DFT results

compound; space group; theory; compression modulus [GPa]
Pt2AlGe; Pmc21; r2SCAN; 167
FeAsO4; Pnma; r2SCAN+U; 61
ScInTe3; Pnma; r2SCAN; 21
NdSbO4; C2/c; r2SCAN; 149
Y2CrO6; P21/m; r2SCAN; 75
Y2MnSi4; Amm2; r2SCAN; 83
TaGaAs; I4/mmm; r2SCAN; 153
CaNiGa; P4/nmm; r2SCAN; 53
Rb2Zn6O7; Pnnm; r2SCAN+rVV10; 106
Ba3MgSi2O8; P-3m1; r2SCAN; 103
Na3Al16Ge2; Cmmm; r2SCAN+rVV10; 49
Ir9Zn5GaSi3; Amm2; r2SCAN; 251
Nb6AgTe; Cmcm; r2SCAN; 119
V5B6; Cmmm; r2SCAN; 291
Tc3Co; Pmmn; r2SCAN; 294
HgCd2F6; P-3m1; r2SCAN+rVV10; 115